DFT results

| compound | symmetry | system | theory | remark | conduction-band effective mass [m_0] |
|---|---|---|---|---|---|
| Zr3Ni4Sb2As2 | I-42m | - | DFT (PBEsol) | - | 0.40 |
| Mg2GaVO6 | R3 | - | r2SCAN meta-GGA | - | 1.47 |
| C16H28N2O2Hg | C2 | - | vdW-DF3-opt2 | - | 5.66 |
| Cd2SnSe3S | Cm | +3.6% axial strain in the [001] direction | r2SCAN meta-GGA | - | 0.19 |
| InWN3 | Pmc2_1 | - | DFT (PBEsol) | - | 0.51 |
| YIn3B4O12 | R32 | at 16 GPa | r2SCAN meta-GGA | - | 0.51 |
| BeSnPAs | Cc | - | DFT (PBEsol) | - | 0.31 |
| Cs2US4 | I4/mmm | - | GAM | - | 0.94 |
| LiHg2AlSe4 | I-4 | - | HSE06 hybrid DFT | - | 0.17 |
| GaAl5SbAs5 | Pmm2 | - | HSE06 hybrid DFT | doubtful | 0.29 |
| CsPb2F5 | I4/mmm | - | DFT-LDA | - | 0.42 |
| PbBeZn2Se4 | P3m1 | - | DFT-LDA | - | 0.86 |
| C20H20S2 | P-1 | at 2 GPa | DFT-LDA | doubtful | 2.30 |
| HfO2 | Pbcn | - | MS-PBEl | - | 0.99 |
| tetragonal AgGaS2 | - | biaxially strained by +1.6% in the (110) plane, cell otherwise fixed | r2SCAN meta-GGA | - | 0.17 |
| C14H26NiO6 | P-1 | - | r2SCAN meta-GGA | doubtful | 5.66 |